1. wurtzite AlN in P63mc, Zr on Al's site next to a vacancy of Al, charge -1, spin 1/2, about C1 symmetry, nucleus: Al with 4 N at 1.87 to 1.90 Å, 1.87 Å from the atom with the most spin: r2SCAN on HSE06 geometries (remark: the isotropic part lacks core polarization) isotropic hyperfine parameter a for ²⁷Al -29.5 MHz, ²⁷Al anisotropic hyperfine constant b (A∥ = a + 2b) 0.79 MHz